DFT results

1. orthorhombic La5ScAg6 (Immm): r²SCAN bulk modulus 55 GPa
2. rhombohedral Ta3Nb4Ni6 (R-3m): r²SCAN bulk modulus 220 GPa
3. cubic TaCu4Au (F-43m): r²SCAN bulk modulus 198 GPa
4. tetragonal Sr2Cu4ZnGe3 (P-4m2): r²SCAN bulk modulus 78 GPa
5. tetragonal Pd9Al2Sb (P4/mmm): r²SCAN bulk modulus 175 GPa
6. tetragonal YRu2As2 (I4/mmm): r²SCAN bulk modulus 147 GPa
7. orthorhombic Sc3AuN (Imma): r²SCAN bulk modulus 129 GPa
8. CuIn2AsTe2 (I-4m2): r2SCAN+rVV10 bulk modulus 55 GPa
9. orthorhombic La4Rh3Zn (Pmm2): r²SCAN bulk modulus 66 GPa
10. rhombohedral MgCo2SbO6 (R3): r2SCAN+U bulk modulus 177 GPa
11. tetragonal NbV4Cr5 (P4/mmm): r²SCAN bulk modulus 140 GPa
12. cubic Rb2CoF6 (Fm-3m): r2SCAN+U bulk modulus 22 GPa
13. hexagonal Ba5GaAl5 (P-6m2): r²SCAN bulk modulus 28 GPa
14. TiIn3 (I4/mmm): r²SCAN bulk modulus 83 GPa
15. rhombohedral Sr8PtN4 (R-3m): r2SCAN+rVV10 bulk modulus 37 GPa
16. Sc2CrRh5B2 (P4/mbm): r²SCAN bulk modulus 199 GPa
17. tetragonal La12ScSn3 (P4/mmm): r²SCAN bulk modulus 38 GPa
18. orthorhombic Yb2Pd3Ge5 (Ibam): r²SCAN bulk modulus 103 GPa
19. orthorhombic BiIn2Te3 (Immm): r2SCAN+rVV10 bulk modulus 44 GPa
20. tetragonal RbNa3Li12Si4O16 (I4/m): r²SCAN bulk modulus 78 GPa
21. orthorhombic TaNb6Mo (Cmmm): r²SCAN bulk modulus 188 GPa
22. Ca2MgZnBi4 (I-4m2): r2SCAN+rVV10 bulk modulus 40 GPa
23. orthorhombic ScRhIrGa (Pmmm): r²SCAN bulk modulus 193 GPa
24. trigonal RbCu3O2 (P-3m1): r²SCAN bulk modulus 21 GPa